{"formula": "LiInSi2O6 pyroxene (001)", "case": "5.1-Å-thick slab", "xc": "GGA-PBEsol", "ionisation energy [eV]": 6.06}
{"formula": "CuAl2O4", "sg": "Fd-3m", "case": "neutral Cu vacancy, 28-atom cell", "xc": "r²SCAN", "remark": "doubtful: the run may have ended in a false, metastable or unconverged electronic or spin state", "DOS within ~0.4 eV of EF [states/eV per atom]": 0.420, "spin polarisation near the Fermi level [%]": -56.73, "net spin magnetisation per cell [μB]": 4.212, "maximum site-projected spin moment [μB]": 0.828}
{"formula": "SrMnIrP2 (100)", "sg": "No. 119", "case": "7.9-Å-thick slab", "xc": "BLYP", "net spin moment [μB per atom]": 0.44}
{"formula": "CrPt5", "sg": "No. 123", "xc": "PBEsol+DMFT", "largest lasting magnetic moment of any d shell in the paramagnetic regime [μB]": 1.222, "max. d-shell μ_inst [μB]": 2.406, "quasiparticle mass enhancement": 1.416}
{"formula": "Y2Cu4AlGa3", "sg": "Amm2", "xc": "PET-OMAD-S (machine-learned potential)", "bulk modulus [GPa]": 95}
{"formula": "Ba2Pt6GeAs", "sg": "R-3m", "case": "(11-20) surface, 6.7 Å film", "xc": "HSE", "DOS within ~0.2 eV of EF [states/eV per atom]": 0.375}
{"formula": "BaH4O2Br2", "sg": "No. 15", "case": "S substitutional on O (SO), site fraction 1/16", "xc": "GGA-PBEsol", "substitution energy E_sub [eV]": 3.29}
{"formula": "Ca5Au4Ge (101)", "sg": "No. 123", "case": "10.4-Å-thick slab", "xc": "r2SCAN+SOC", "remark": "doubtful: it includes the strain energy of another functional's geometry", "surface energy per unit area [J m⁻²]": 0.97}